Calculated properties

r2SCAN+rVV10 gives bilayer BiBr3 (remark: this method failed a lab check: normal stiffness) a normal stiffness K_n of 33.6 GPa/nm.

r2SCAN+rVV10 gives BL MgAl₂Se₄ a normal stiffness K_n of 38.8 GPa/nm, an interlayer shear force constant per unit area of 10.0 GPa/nm and a vdW gap between facing atomic planes of 3.35 Å.

r2SCAN+rVV10 predicts that BL TiOCl (remark: this method failed a lab check: normal stiffness) has a normal stiffness K_n of 41.1 GPa/nm.

r2SCAN+rVV10 gives the Al₂Si₂O₅(OH)₄ homobilayer (parent space group 1) (remark: this method failed a lab check: normal stiffness) a normal stiffness K_n of 96.5 GPa/nm.

r2SCAN+rVV10 predicts that BL TaNi₂S₂ has a normal stiffness K_n of 75.1 GPa/nm, an interlayer shear force constant per unit area of 18.0 GPa/nm and a vdW gap between facing atomic planes of 2.77 Å.

r2SCAN+rVV10 gives BL MoTe₂ a normal stiffness K_n of 59.8 GPa/nm, an interlayer shear force constant per unit area of 26.0 GPa/nm and a vdW gap between facing atomic planes of 3.51 Å.

r2SCAN+rVV10 predicts that bilayer CrCu2S4 has a normal stiffness K_n of 63.4 GPa/nm, an interlayer shear force constant per unit area of 25.4 GPa/nm and a vdW gap between facing atomic planes of 2.43 Å.

r2SCAN+rVV10 gives BL SiP₂ (remark: this method failed a lab check: normal stiffness) a normal stiffness K_n of 45.5 GPa/nm.